When Co solute at the Σ3 (112)[1-10] STGB in fcc Cu (in the boundary plane on an Cu site, 1 solute per 0.63 nm²) is calculated with DFT-r2SCAN (remark: this method missed its lab check), the dopant or impurity segregation energy, bulk Cu substitutional site as zero (negative if trapped) is 0.04 eV.